{"compound": "orthorhombic PtNiAl2", "space_group": "Pmn21, No. 31", "method": "DFT (PBE)", "longest distance from Pt to its first shell of neighbours [Å]": 2.773}
{"compound": "monoclinic Pt2Pd2GeSi3", "space_group": "Pm, No. 6", "system": "at 15 GPa", "method": "r2SCAN meta-GGA", "longest distance from Pt to its first shell of neighbours [Å]": 2.907, "change in volume [%]": -7.162}
{"compound": "orthorhombic PtNiSi2", "space_group": "Pmc21, No. 26", "system": "-2% strain applied along the [010] axis", "method": "DFT (PBE)", "longest distance from Pt to its first shell of neighbours [Å]": 2.828, "mean transverse strain [%]": 0.670}
{"compound": "TaPt3", "space_group": "Pmmn", "system": "-1% biaxial strain in the (001) plane", "method": "r2SCAN meta-GGA", "longest distance from Pt to its first shell of neighbours [Å]": 2.864, "strain normal to the (001) plane [%]": 0.948}
{"compound": "Fe2PtNi", "space_group": "Pmmm", "system": "+1.5% biaxial strain in the (010) plane", "method": "DFT (PBEsol)", "longest distance from Pt to its first shell of neighbours [Å]": 2.649, "strain normal to the (010) plane [%]": -1.636}
{"compound": "monoclinic Mn5Pt2Pd3", "space_group": "P2/m, No. 10", "system": "under biaxial strain of +2.4% in the (010) plane", "method": "DFT (PBE)", "longest distance from Pt to its first shell of neighbours [Å]": 3.064, "strain normal to the (010) plane [%]": -2.042}
{"compound": "CoPt3GeSi3", "space_group": "Pm", "system": "at 2 GPa", "method": "DFT (PBE)", "longest distance from Pt to its first shell of neighbours [Å]": 2.960, "change in volume [%]": -1.105}
{"compound": "orthorhombic MoPtNi", "space_group": "Imm2, No. 44", "system": "+2% strain applied along the [001] axis", "method": "DFT (PBEsol)", "longest distance from Pt to its first shell of neighbours [Å]": 2.700, "mean transverse strain [%]": -0.626}
{"compound": "orthorhombic FePtPdNi", "space_group": "Pmmm, No. 47", "system": "under biaxial strain of -1.2% in the (010) plane", "method": "DFT (PBE)", "longest distance from Pt to its first shell of neighbours [Å]": 2.730, "strain normal to the (010) plane [%]": 1.360}
{"compound": "Pt7NiGe3Si5", "space_group": "Pm", "system": "+1.2% biaxial strain in the (001) plane", "method": "DFT (PBEsol)", "longest distance from Pt to its first shell of neighbours [Å]": 3.004, "strain normal to the (001) plane [%]": -1.268}
{"compound": "orthorhombic PtPdSi2", "space_group": "Pmn21, No. 31", "method": "DFT-LDA", "longest distance from Pt to its first shell of neighbours [Å]": 2.881}
{"compound": "monoclinic TiPt2NiSi4", "space_group": "Pm, No. 6", "system": "+2.25% strain applied along the [010] axis", "method": "DFT (PBE)", "longest distance from Pt to its first shell of neighbours [Å]": 2.990, "mean transverse strain [%]": -0.777}
{"compound": "monoclinic PtNi3GeSi3", "space_group": "Pm, No. 6", "system": "under biaxial strain of +1.5% in the (001) plane", "method": "DFT (PBEsol)", "longest distance from Pt to its first shell of neighbours [Å]": 2.826, "strain normal to the (001) plane [%]": -1.628}
{"compound": "monoclinic Pt3PdGeSi3", "space_group": "Pm, No. 6", "system": "+1% strain applied along the [010] axis", "method": "r2SCAN meta-GGA", "longest distance from Pt to its first shell of neighbours [Å]": 3.021, "mean transverse strain [%]": -0.345}
{"compound": "orthorhombic Fe9Pt2Ge", "space_group": "Cmmm, No. 65", "system": "-0.5% strain applied along the [100] axis", "method": "DFT (PBE)", "longest distance from Pt to its first shell of neighbours [Å]": 2.656, "mean transverse strain [%]": 0.189}
{"compound": "IrPtGeSi", "space_group": "P21/m", "system": "-1.5% uniaxial strain along [010]", "method": "DFT (PBEsol)", "longest distance from Pt to its first shell of neighbours [Å]": 2.803, "mean transverse strain [%]": 0.475}